Calculated properties

(001)-oriented polar orthorhombic Hf$_{0.5}$Zr$_{0.5}$O$_2$ film (space group Pca2_1) between two short-circuited IrAl(110) electrodes, 8 cation planes thick, ordered alloy, CsCl-type IrAl strained to fit the film, abrupt single-domain model, polarization counted from cubic fluorite, polarized from bottom to top, with one O moved from the film's outermost layer into the electrode at the top interface, one per 79 Å², neutral cell; LDA on r2SCAN+rVV10 geometries (remark: the same calculation in r2SCAN+rVV10 missed its lab check; an electrode reconstructed; the defect may be spread over several sites); energy cost of moving the O atom from the film into the electrode 3.08 eV